Calculated properties

## Sb2GaN3 (Cm)
PBEsol results
theoretical minimum direct band gap: 0.879 eV

## Y2Co8GaAl (Cmmm)
PET-OMat-S (machine-learned potential) results
remark: without LO-TO splitting
highest optical phonon frequency at Γ: 374 cm^-1

## TaRu3 (Pm-3m)
PET-OMat-S (machine-learned potential) results
polycrystalline shear modulus in the Voigt-Reuss-Hill approximation: 113.9 GPa
Young's modulus (Voigt–Reuss–Hill average): 297.8 GPa
elastic modulus C11: 354.2 GPa
elastic modulus C12: 209.0 GPa
elastic modulus C44: 154.1 GPa
Poisson's ratio (Voigt–Reuss–Hill average): 0.307

## NiCu9 (P-6m2), -1% uniaxial strain along [11-20]
EAM (force field) results
E_strained − E_unstrained: 0.528 meV/atom
longitudinal stress in uniaxial tension (+) or compression (−): -1.468 GPa